DFT results

At the B3LYP-D4/C-PCM with 12 explicit outer waters level, the monoanion [Cu(OH)₃(H₂O)₂]⁻ in water solution (square pyramidal, doublet) shows an average Cu–O distance to the hydroxo ligands of 1.962 Å, an average copper–water bond length of 2.280 Å, a number of hydrogen bonds accepted from the solute by outer-shell water molecules of 4 and a number of HOH···solute hydrogen bonds from the outer waters of 6.